crystal  case  functional  remark  result
Al(NMe2)3 adsorbed on α-cristobalite SiO2(101) with 2.4 OSiMe3 and 2.4 OH per nm²  coverage 0.61 × 10¹⁴ cm⁻², molecular state  r2SCAN+rVV10  distant slab atoms move, so it may depend on the cell's size; one of several forms of this termination  E_def,surf 0.43 eV; adsorbate strain energy (distortion/interaction analysis) 0.10 eV; interaction term of the adsorption energy, with adsorbate and surface in their deformed geometries -1.46 eV; dispersion component of the adsorption energy from the nonlocal correlation functional -0.77 eV
CN adsorbed on bare Cu(111)  coverage 1.14 per nm², intact  r2SCAN+rVV10  -  E_def,surf 0.04 eV; adsorbate strain energy (distortion/interaction analysis) 0.01 eV; interaction term of the adsorption energy, with adsorbate and surface in their deformed geometries -4.03 eV; dispersion component of the adsorption energy from the nonlocal correlation functional -0.15 eV; change in zero-point energy upon adsorption 0.04 eV; highest harmonic ν̃ of the adsorbate 2049 cm⁻¹
N,N'-diisopropylacetamidine adsorbed on hydroxylated α-Al2O3(0001), with 15.3 bridging OH per nm²  coverage 0.73 per nm², intact  r2SCAN+rVV10  -  E_def,surf 0.05 eV; adsorbate strain energy (distortion/interaction analysis) 0.07 eV; interaction term of the adsorption energy, with adsorbate and surface in their deformed geometries -1.02 eV; dispersion component of the adsorption energy from the nonlocal correlation functional -0.56 eV
monatomic O adsorbate on a slab of Co(0001) with H filling every fcc hollow  coverage of 1.19 nm⁻²  r2SCAN+rVV10  at best metastable, as a reacted form is lower in r2SCAN+rVV10; a bond of the surface opens  E_def,surf 0.96 eV; interaction term of the adsorption energy, with adsorbate and surface in their deformed geometries -4.97 eV; dispersion component of the adsorption energy from the nonlocal correlation functional -0.13 eV; change in zero-point energy upon adsorption 0.08 eV; highest harmonic ν̃ of the adsorbate 546 cm⁻¹
GaMe3 adsorbed on fluorinated bixbyite Y2O3(111), with 3.1 bridging F per nm²  coverage 0.52 × 10¹⁴ cm⁻², molecular state  r2SCAN+rVV10  -  E_def,surf 0.21 eV; adsorbate strain energy (distortion/interaction analysis) 0.47 eV; interaction term of the adsorption energy, with adsorbate and surface in their deformed geometries -2.55 eV; dispersion component of the adsorption energy from the nonlocal correlation functional -0.42 eV
W(NtBu)2(NMe2)2 adsorbed on β-Si3N4(0001) with 6.0 OH and 6.0 NH per nm²  coverage 0.67 × 10¹⁴ cm⁻², molecular state  r2SCAN+rVV10  the surface is metastable, as it has a lower form  E_def,surf 0.48 eV; adsorbate strain energy (distortion/interaction analysis) 0.38 eV; interaction term of the adsorption energy, with adsorbate and surface in their deformed geometries -1.91 eV; dispersion component of the adsorption energy from the nonlocal correlation functional -0.71 eV
CH4 on the bare (110) surface of rutile TiO2  coverage 0.87 × 10¹⁴ cm⁻², molecular state  r2SCAN+rVV10  -  E_def,surf 0.02 eV; adsorbate strain energy (distortion/interaction analysis) 0.02 eV; interaction term of the adsorption energy, with adsorbate and surface in their deformed geometries -0.34 eV; dispersion component of the adsorption energy from the nonlocal correlation functional -0.15 eV; change in zero-point energy upon adsorption 0.04 eV; highest harmonic ν̃ of the adsorbate 3150 cm⁻¹
NH2 adsorbed on bare In0.5Ga0.5As(110)  coverage 0.69 per nm², intact  r2SCAN+rVV10  the alloy is an ordered stand-in  E_def,surf 1.21 eV; adsorbate strain energy (distortion/interaction analysis) 0.04 eV; interaction term of the adsorption energy, with adsorbate and surface in their deformed geometries -3.08 eV; dispersion component of the adsorption energy from the nonlocal correlation functional -0.10 eV; change in zero-point energy upon adsorption 0.16 eV; highest harmonic ν̃ of the adsorbate 3600 cm⁻¹
SiMeCl3 adsorbed on bare TiN(100)  coverage 0.86 × 10¹⁴ cm⁻², molecular state  r2SCAN+rVV10  at best metastable, as a reacted form is lower in r2SCAN+rVV10  E_def,surf 0.89 eV; adsorbate strain energy (distortion/interaction analysis) 4.08 eV; interaction term of the adsorption energy, with adsorbate and surface in their deformed geometries -6.75 eV; dispersion component of the adsorption energy from the nonlocal correlation functional -0.62 eV
MeSH adsorbed on bare NiAl(110)  coverage 1.08 per nm², intact  r2SCAN+rVV10  -  E_def,surf 0.23 eV; adsorbate strain energy (distortion/interaction analysis) 0.01 eV; interaction term of the adsorption energy, with adsorbate and surface in their deformed geometries -1.01 eV; dispersion component of the adsorption energy from the nonlocal correlation functional -0.25 eV; change in zero-point energy upon adsorption 0.05 eV; highest harmonic ν̃ of the adsorbate 3139 cm⁻¹
Zr(NEtMe)4 adsorbed on Mo(110), with half a layer of O in threefold hollows (2×1)  coverage 0.55 × 10¹⁴ cm⁻², molecular state  r2SCAN+rVV10  at best metastable, as a reacted form is lower in r2SCAN+rVV10  E_def,surf 0.77 eV; adsorbate strain energy (distortion/interaction analysis) 2.54 eV; interaction term of the adsorption energy, with adsorbate and surface in their deformed geometries -5.79 eV; dispersion component of the adsorption energy from the nonlocal correlation functional -1.52 eV
Sn(NMe2)4 adsorbed on Ru(0001), with a full layer of H in fcc hollows  coverage 0.99 × 10¹⁴ cm⁻², molecular state  r2SCAN+rVV10  at best metastable, as a reacted form is lower in r2SCAN+rVV10  E_def,surf 0.02 eV; adsorbate strain energy (distortion/interaction analysis) 0.39 eV; interaction term of the adsorption energy, with adsorbate and surface in their deformed geometries -1.41 eV; dispersion component of the adsorption energy from the nonlocal correlation functional -1.01 eV